Calculations on the neutral point defect V_F in C6 F2 N10 O10 [P21/c, monoclinic] (F-rich) with r2SCAN+rVV10 yield a ΔEf of 3.75 eV.

Calculations on an Al2 Sn1 Te1(001) slab [I-42d, tetragonal] (a half-occupied layer of Al termination above SnTe, from the bulk band edges) with HSE06 hybrid DFT yield an E_vac − E_VBM of 5.48 eV.

Calculations on the (103) surface of Ba4Bi2O [I4mm] (ending in Ba over O, from the bulk band edges) with HSE06 hybrid DFT yield an E_vac − E_CBM of 1.88 eV.

Calculations on the (Al_Zn + V_Zn) complex in ZnO (zinc(II) oxide) with r2SCAN meta-GGA yield a (+1/0) CTL above the VBM of -0.12 eV and a (0/-1) CTL above the VBM of 0.20 eV.

With PBE0, we obtain for the (Si_Sc + V_Sc) complex in cubic scandium(III) oxide a (-2/-4) CTL above the VBM of 6.03 eV.

With DD-RSH-CAM, we obtain for the point defect V_C in B12 C2 Mg1 [Imma, orthorhombic] a (-1/-2) CTL above the VBM of 2.28 eV and a (-1/-2) CTL below the CBM of 0.79 eV.

Calculations on the point defect F_Te in tellurantimony (antimony tritelluride) (site at 0 0 0, multiplicity 3, Wyckoff letter a) with HSE06 hybrid DFT yield a (+1/-1) CTL above the VBM of 0.27 eV and a (+1/-1) CTL below the CBM of 0.17 eV.

With r2SCAN meta-GGA, we obtain for a paralstonite Ba0.5Ca0.5CO3(11-22) slab (O termination above 2 O, O, O and CaC, from the bulk band edges) an E_vac − E_VBM of 5.99 eV.